{"compound": "polar orthorhombic (Pca21) HfO2 with In on 18.8% of the cation sites and compensating vacancies on 4.69% of the O sites", "system": "stress-free, one quasi-random Hf26In6O61 cell, uniform polarization reversal with the polar and spacer layers swapping roles", "method": "HSE06 on r2SCAN+rVV10 geometries", "calculated band gap (at the transition state) [eV]": 4.4}
{"compound": "amorphous In-Ga-Zn oxide (In:Ga:Zn = 1:3:2)", "system": "Zn atom (bonded to 4 O; 2.37 Å from the defect) at an O vacancy holding one H (charge -1; as H on metal; the missing O was bonded to 2 In and 1 Ga; nearest metals In at 1.4 Å, In at 1.8 Å, Ga at 2.3 Å, Zn at 3.4 Å and Zn at 3.4 Å)", "method": "DFT-r2SCAN", "remark": "not checked against measurements; a learned potential made the glass; metals trap two of the electrons, and in HSE06 such forms are almost never as stable as charge +1; without the cell's charged background, about 0.2 eV higher per unit of positive charge; with the core hole its sign may differ", "Zn 1s binding energy shift in the initial-state approximation, relative to the Zn mean in the pristine film [eV]": 0.11, "change in the atom's initial-state Zn 1s binding energy on introducing the defect [eV]": 0.10}
{"compound": "non-crystalline Ga-Zn oxide of metal composition Ga:Zn = 1:2", "system": "Zn atom (bonded to 5 O; 2.59 Å from the defect) at an O vacancy (charge +2; the missing O was bonded to 4 Zn; nearest metals Zn at 2.2 Å, Zn at 2.6 Å, Zn at 3.0 Å, Ga at 3.1 Å and Zn at 3.2 Å)", "method": "LAK on r2SCAN geometries", "remark": "such values missed their lab check; a learned potential made the glass", "⁶⁷Zn quadrupole coupling constant (C_Q) [MHz]": 23.9}
{"compound": "amorphous-phase InGaZnO4", "system": "In atom (bonded to 6 O; to 5 O without the defect; 2.84 Å from the defect) at interstitial H (charge -1; as a hydroxyl; nearest metals Ga at 2.4 Å, Ga at 2.5 Å, Ga at 2.7 Å, In at 2.8 Å and Ga at 2.9 Å)", "method": "HSE06 on r2SCAN geometries", "remark": "such values missed their lab check, which had only other elements; a learned potential made the glass; it may ionize in a larger cell; metals trap two of the electrons, and in HSE06 such forms are almost never as stable as charge +1", "QCC C_Q for In-115 [MHz]": -213}
{"compound": "gas-phase oxidative addition Ru(cymene) + HI → RuH(cymene)I", "system": "cymene: p-cymene", "method": "ωB97M-V//ωB97X-D3(BJ) (ωB97X-V for some structures)", "remark": "this method missed its lab check on activation energies", "enthalpy barrier at 298 K with respect to the free reactants on the triplet potential energy surface [kJ/mol]": -64.4}
{"compound": "a-In–Ga–Zn–O with cation ratio In:Ga:Zn = 2:1:2", "system": "O atom (neighbours Ga at 1.95 Å (which has 4 O), Zn at 2.09 Å (4 O), In at 2.13 Å (5 O), In at 2.28 Å (6 O); 2.47 Å from the defect) at an O vacancy (charge +2; the missing O was bonded to 3 In; nearest metals In at 2.2 Å, In at 2.9 Å, In at 3.0 Å, Zn at 3.1 Å and Ga at 3.6 Å)", "method": "r2SCAN ΔSCF", "remark": "not checked against measurements; a learned potential made the glass; without the cell's charged background, about 0.2 eV higher per unit of positive charge", "oxygen 1s core-level binding energy minus its mean value in the film without defects [eV]": 0.61}
{"compound": "the reaction MoO2I2* → MoOI2* + O* on Si-terminated Mo3Si(110)", "method": "rev-vdW-DF2", "remark": "this method puts whole depositions too far uphill", "reaction energy for separately adsorbed reactants and products [eV]": 0.04}
{"compound": "reaction AlH(CH3CH(CH3)O)* → Al(CH3CH(CH3)O)* + H* on Al-terminated γ-TiAl(110)", "method": "rev-vdW-DF2", "remark": "this method puts whole depositions too far uphill", "reaction energy for separately adsorbed reactants and products [eV]": -0.03}
{"compound": "perovskite SrTiO3:Sc,F (1 Sc_Ti + 1 F_O per 4 f.u.)", "system": "lowest arrangement found, stress-free, space group Pm, pseudocubic axes a ≤ b ≤ c, single domain at 0 K and fixed strain", "method": "DFT (LDA)", "remark": "the same calculation in r2SCAN+rVV10 missed its lab check; functionals disagree on how polar it is; the cell is polar, so this may be a frozen ferroelectric's response; omits the quantum motion that keeps real SrTiO3 non-polar", "⟨εs⟩": 339, "total (electronic + ionic) dielectric constant along a": 106, "static dielectric constant along b": 124, "static permittivity εc": 790}
{"compound": "Ga vacancy near the interface of Al2O3 on GaN(0001)", "system": "3.4 Å into the GaN from interface 1, the Ga face, (0001), of GaN against Al2O3, at a site bonded to 4 N", "method": "DFT-HSE06", "remark": "one site in one model; the defect moves or rebonds away from this site; this method missed its lab check", "isotropic part of the 14N hyperfine tensor at the atom with the largest spin, charge state +2 [MHz]": 53.7}
{"compound": "bixbyite indium oxide", "system": "In vacancy, charge +2, spin 3/2, on the In site with 6 O at a mean 2.19 Å, about C2 symmetry, nucleus: In with 6 O at 2.10 to 2.27 Å, 2.27 Å from the atom with the most spin, mean of 2 alike", "method": "DD-PBE0 on HSE06 geometries", "remark": "a lower, rearranged state exists; the state is in doubt; the ground state is unsure; the isotropic part lacks core polarization", "A_iso(¹¹⁵In) [MHz]": -29.9, "axial component of the ¹¹⁵In hyperfine tensor, (A∥ − a_iso)/2 [MHz]": -0.43}
{"compound": "SiHOC(CH3)(CHC(CH3)(O))* → acac* + SiH* on the Si-terminated NiSi2(111) surface", "system": "acac: acetylacetonate", "method": "rev-vdW-DF2", "remark": "this method missed its lab check", "activation barrier relative to the adsorbed reactant [eV]": 1.36}
{"compound": "reaction Mo(N(CH3)2)2(NH)* → Mo(N(CH3)2)2N* + H* on Mo/N-terminated β-Mo2N(001)", "method": "rev-vdW-DF2", "remark": "this method missed its lab check", "activation barrier relative to the adsorbed reactant [eV]": 0.65}
{"compound": "zinc-blende silicon carbide", "system": "Sn-for-C substitution", "method": "DFT-r2SCAN", "remark": "may be far off, from a poor partition", "QTAIM charge of the Sn atom with the defect in the +1 charge state [e]": -1.04, "QTAIM charge of the Sn atom with the defect in the 0 charge state [e]": -1.37}
{"compound": "m-phase HfO2 (P21/c) containing gallium at 12.5% and tantalum at 12.5% of all cations", "system": "stress-free, one quasi-random Hf24Ga4Ta4O64 cell", "method": "DFT-r2SCAN", "orientationally averaged static dielectric constant, clamped cell": 19.4, "smallest principal component of the clamped static dielectric tensor": 16.3, "middle eigenvalue of the static dielectric tensor at fixed strain": 20.0, "maximum principal value of the clamped static dielectric tensor (constant strain)": 21.9}
{"compound": "gas-phase dissociative electron attachment e⁻ + Nb(NMe2)5 → Nb(NMe2)4 + NMe2⁻", "method": "ωB97M-V//ωB97X-D3(BJ)", "remark": "not checked against measurements", "0 K thermochemical limit for the reaction [eV]": 1.60}
{"compound": "Rh", "space_group": "Fm-3m", "system": "Rh divacancy", "method": "DFT-PBEsol", "remark": "not checked against measurements", "E_bind (2 × Rh vacancy, positive = bound) [eV]": 0.04}
{"compound": "diamond cubic silicon", "system": "Mg in an interstitial position, net spin 0 μB at charge +2 and 1 μB at charge +1", "method": "DD-r2SCAN", "remark": "depends on the cell's size; such values missed their lab check", "classical (Franck-Condon) emission energy for radiative electron capture at charge +2 [eV]": 0.29, "vertical photoionisation energy for electron release from charge state +1 [eV]": 0.30, "vertical photoluminescence energy for hole capture at charge +1 [eV]": 0.85, "E_opt (vertical), hole photoionization to the valence band from charge +2 [eV]": 0.86}
{"compound": "bare Si(001)-2×1 surface", "system": "reaction Ge (second layer) + Si (top layer) → Ge (top layer) + Si (second layer) (direct exchange between the top two layers; the two bonded atoms swap places directly, with no adatom or vacancy to help), 2.36 nm² cell", "method": "transition-state theory on r2SCAN+rVV10", "remark": "not checked against measurements; a bare dimer is flat rather than buckled in some state", "log10(k/s⁻¹) at 400 °C": 1.0, "log10(k/s⁻¹) at 600 °C": 3.8, "log10(k/s⁻¹) at 800 °C": 5.6, "log10(k/s⁻¹) at 1000 °C": 6.8}
{"compound": "HI* dissociation to H* and I* on the Al-terminated Al3Ti(110) surface", "method": "harmonic transition-state theory on RPBE//rev-vdW-DF2", "remark": "the saddle has no imaginary mode on a rigid slab", "log10(kf/s⁻¹) at 200 °C": 12.0, "log10(kf/s⁻¹) at 300 °C": 12.0, "log10(kf/s⁻¹) at 400 °C": 12.0, "log10 of the reverse rate coefficient in s⁻¹ per surface site at 300 °C, for unit coverages of the reacting species": 1.8, "log10 of the reactive uptake coefficient per gas-surface collision at T = 300 °C": -2.9}
{"compound": "amorphous In-Ga-Zn oxide (In:Ga:Zn = 3:2:1)", "system": "O atom (bonded to 3 In and 1 Ga; 3.33 Å from the defect) at an O vacancy holding one H (charge +1; as H on metal; the missing O was bonded to 3 In and 1 Ga; nearest metals In at 1.9 Å, In at 2.2 Å, In at 2.6 Å, Ga at 2.7 Å and In at 3.8 Å)", "method": "DFT-r2SCAN", "remark": "such values missed their lab check; a learned potential made the glass", "¹⁷O quadrupole coupling C_Q (eQV_zz/h) [MHz]": 1.93, "η (EFG)": 0.59}
{"compound": "atomic Cl adsorbed on α-cristobalite SiO2(101) with 4.9 Si-H per nm²", "system": "coverage 0.61 per nm²", "method": "rev-vdW-DF2//r2SCAN+rVV10", "remark": "not checked against measurements; at best metastable, as a reacted form is lower in r2SCAN+rVV10", "E_ads (negative for stable adsorption) [eV]": -0.67, "adsorption energy per half Cl2 molecule consumed, free Cl2 as reference [eV]": 0.75}
{"compound": "a-In–Ga–Zn–O with cation ratio In:Ga:Zn = 1:2:1", "system": "O atom (bonded to 3 Ga; 3.93 Å from the defect) at interstitial H (charge +1; as a hydroxyl; nearest metals In at 2.5 Å, Ga at 2.5 Å, In at 2.6 Å, Ga at 3.0 Å and Ga at 3.0 Å)", "method": "DFT-r2SCAN", "remark": "such values missed their lab check; a learned potential made the glass; includes a lasting rearrangement of the glass", "¹⁷O quadrupole coupling C_Q (eQV_zz/h) [MHz]": 6.05, "η (EFG)": 0.18}
{"compound": "a free-standing (-101) film of 8 cation layers cut from monoclinic (P21/c) ZrO2", "system": "with 5 H2O taken up on each face per 35 Å² cell", "method": "one-shot HSE06 on r2SCAN+rVV10 orbitals and geometries", "remark": "not checked against measurements; some molecules are loosely bound and turn easily; sensitive to the arrangement of H; the k-mesh can miss a band edge", "ionisation energy (mean of both faces) [eV]": 7.01, "electron affinity E_vac − EC (avg. of both sides) [eV]": 1.62, "calculated band gap (counting any surface states) [eV]": 5.4}
{"compound": "the reaction CCHC(C)CHCHCC* → CCHCCHCHCC* + C* on Ru(0001)", "method": "rev-vdW-DF2", "TS bond distance of the cleaving C–C bond [Å]": 2.12, "magnitude of the TS imaginary frequency with the slab atoms held fixed [1/cm]": 222, "total net Bader charge of the adsorbed species in the TS geometry [e]": -1.77, "ZPE correction to Ea,fwd [eV]": -0.07}
{"compound": "bcc Mo(110) surface with randomly deposited N at a coverage of 8.0 atoms/nm² after annealing", "system": "mean of 2 samples, 112 Å² surface cell", "method": "DFT-r2SCAN", "remark": "not checked against measurements", "share of surface-reflected electrons that conserve k∥": 0.32, "R_inter (fraction of electrons reflected into another band)": 0.40}
{"compound": "diffusion of the Si self-interstitial along the (103)[010] symmetric tilt grain boundary in C11b MoSi2", "method": "RPBE", "remark": "not checked against measurements", "migration barrier along [010] [eV]": 0.46, "migration barrier along [-301] [eV]": 1.68, "lowest activation energy for migration along the boundary minus that in the bulk [eV]": 0.08, "migration barrier in the easiest direction minus the bulk's, plus the segregation energy [eV]": -0.70}
{"compound": "a-In–Ga–Zn–O with cation ratio In:Ga:Zn = 1:3:6", "system": "Zn atom (bonded to 4 O; 2.76 Å from the defect) at interstitial H (charge -1; as H on metal; nearest metals Zn at 1.6 Å, Zn at 1.7 Å, Ga at 2.3 Å, Zn at 2.8 Å and In at 3.1 Å)", "method": "DFT-r2SCAN", "remark": "such values missed their lab check; a learned potential made the glass; usually not the lowest form at this charge", "⁶⁷Zn quadrupole coupling constant (C_Q) [MHz]": 24.3, "η (EFG)": 0.18}
{"compound": "gaseous ZnEt(NHMe)", "system": "name: ethyl(methylamido)zinc", "method": "ωB97M-V without VV10//ωB97X-D3(BJ)", "dipole moment [D]": 0.29}
{"compound": "reaction cyclo[C(CC)CCHCHCH]* → cyclo[CCCHCHCH]* + C2* on Al/Ir-terminated IrAl(110)", "method": "rev-vdW-DF2", "remark": "this method missed its lab check; a much lower path may exist", "activation barrier relative to the adsorbed reactant [eV]": 1.66}
{"compound": "relaxed Si0.75Ge0.25(001) capped with SiO2", "system": "Si atom (bonded to 2 O at 1.62 to 1.65 Å, 1 Si at 2.37 Å and 1 Ge at 2.43 Å; 1.0 Å into the Si0.75Ge0.25 from the interface) in a stack", "method": "HSE06 ΔSCF", "remark": "atoms' shifts narrowly missed their lab check; one small model of the interface; the alloy is an ordered stand-in; the frozen core made Si's shifts 12% too large in test molecules", "Si 2p BE shift (reference: mean peak position inside the Si0.75Ge0.25) [eV]": 2.02}
{"compound": "acac(ads) + NH3(ads) → Hacac(ads) + NH2(ads) on Cu(111)", "system": "Hacac: acetylacetone (enol), acac: acetylacetonate", "method": "harmonic transition-state theory on rev-vdW-DF2", "remark": "this method missed its lab check on barriers; a lower minimum lies just before the saddle", "200 °C forward rate constant per site at unit coverages, log10(k/s⁻¹)": 4.5, "300 °C forward rate constant per site at unit coverages, log10(k/s⁻¹)": 5.8, "400 °C forward rate constant per site at unit coverages, log10(k/s⁻¹)": 6.7}